Simulation summary

HISS run on Ir3S8 (R-3) finished: electronic density of states near the Fermi level (within about 0.4 eV) = 0.168 states/eV per atom
r²SCAN run on C7Hf3Ta4 (Cm), C-site N (site 6 of 7), sublattice concentration 1/21 finished: length of lattice vector a = 5.548 angstrom, cell parameter along the b axis = 3.202 angstrom, c = 18.41 angstrom, avg. dopant–NN distance (6 neighbors) = 2.297 angstrom, ΔV_atom/V_atom = -0.223 %
r²SCAN run on HfSn2S2Se4, sheet finished: electron affinity (EA) = 5.55 eV
r²SCAN run on Ga4Al4As5Sb3 (P3m1) finished: length of lattice vector a = 4.130 angstrom, c = 27.30 angstrom
HSE06 run on tristrontium silicate (P4/ncc), Sr-site Re (6-fold site), sublattice concentration 1/12 finished: energy of substitution = 7.28 eV
PBEsol+DMFT run on Ni6Zn2N (P4/mmm) finished: maximum long-time d-shell magnetic moment in the paramagnetic phase = 0.221 μ_B, max. d-shell μ_inst = 1.023 μ_B
GGA-PBEsol run on Ba2Sr2SO3 (I4/mmm) finished: mean high-frequency relative permittivity = 4.464, directionally averaged long-wavelength refractive index = 2.113
TASK run on ordered Ba0.5Sr0.5Se0.75Te0.25 (I4/mmm) finished: calculated bandgap energy = 3.26 eV
GGA-PBEsol run on Zr2MoCu (P4/mmm) finished: cell volume per atom = 17.4 Å³/atom
PET-OMat-S (machine-learned potential) run on CuPt5 (C2/m) finished: enthalpy of formation = -0.07 eV/atom
r²SCAN run on Cs2F4O2W(010) (C2/m), 9.2 Å thick finished: electron affinity (EA) = 3.43 eV
rev-vdW-DF2 run on NNbTa (P-3m1) finished: electronic density of states near the Fermi level (within about 0.4 eV) = 0.438 states/eV per atom
SevenNet-0 (machine-learned potential) run on BCo2LaP (I4mm), neutral La monovacancy, 25-atom supercell, referenced to the pure elements finished: energy of formation = 3.70 eV
HSE06 run on Y6RuGa2 (P-62m) (remark: doubtful: it includes the strain energy of another functional's geometry) finished: enthalpy of formation = -0.49 eV/atom
r2SCAN+SOC run on Au2CuSn3(010) (Cmcm), 11.2 Å thick finished: electronic density of states near the Fermi level (within about 0.2 eV) = 0.446 states/eV per atom
HSE06 run on Pd3In2Sb, (110) film, about 12 Å thick (on the ordered crystal's own axes), with Tl for the outermost In finished: work function = 4.34 eV
LDA run on Hf2S4Se2Zr (C2) (remark: doubtful: it includes the strain energy of another functional's geometry) finished: enthalpy of formation = -1.56 eV/atom
r2SCAN+SOC run on CGeSi2 (Pmc2_1), neutral Si monovacancy (site 4 of 4), 32 atoms per supercell finished: electronic density of states near the Fermi level (within about 0.4 eV) = 0.191 states/eV per atom
HISS run on rock salt plutonium monobismuthide (remark: not the ground state) finished: calculated bandgap energy = 0.00 eV
PET-OMAD-S (machine-learned potential) run on In3Te(001) (Pnma), 9.7 Å thick finished: surface energy per unit area = 0.29 J m⁻²
PBE0 run on titanite-type AlCaFO4Si finished: Hill-averaged shear modulus G_H = 83.25 GPa, E_Hill = 207.7 GPa, Poisson's ratio (Hill) = 0.247, v_L (polycrystal) = 8.514 km s⁻¹, transverse elastic wave velocity in the polycrystal = 4.932 km s⁻¹, θ_D^el = 737.2 K
PBE0 run on Ca2NiN2 (I4/mmm), Pd substituting for Ni, 1 in 6 (remark: doubtful: a hybrid seldom loses a moment, so this one has probably kept a false state from its start) finished: calculated widest gap in the density of states around E_F = 2.347 eV, calculated energy separation between the highest filled and lowest empty states = 2.347 eV, total magnetic moment per cell = 0.000 μ_B, maximum spin magnetic moment on a single atom = 1.340 μ_B
r2SCAN+D3(BJ) run on WMoVSe6 (Cm), sheet, 1 layer finished: mean nearest-neighbour distance = 2.502 angstrom, distance between the outermost atomic planes = 3.391 angstrom, length of lattice vector a = 3.303 angstrom, cell parameter along the b axis = 17.24 angstrom
r²SCAN run on Fe2Ge3 (P-4c2), neutral Fe vacancy (site 3 of 3), 40-atom cell finished: average outward relaxation of the first-neighbor shell around the defect = -0.064 angstrom, max. displacement of host atoms = 0.117 angstrom